DFT results

4-layer GaS stack with AbbA BaaB AbbA BaaB stacking, sites labeled bottom to top, uppercase for anions and lowercase for cations; r2SCAN+rVV10 (remark: not checked against measurements); share of the conduction band minimum on layer 1 from the bottom 12 %; share of the conduction band minimum on layer 2 from the bottom 38 %; share of the conduction band minimum on layer 3 from the bottom 38 %; share of the conduction band minimum on layer 4 from the bottom 12 %